DFT results

When 1/2[1-10](110) slip in platinum dialuminide (#225) (slip between atomic layers separated by 2.09 Å) is calculated with PBEsol on r²SCAN geometries (remark: not checked against measurements), the unstable stacking fault energy (relaxed only along the normal) is 1380 mJ/m².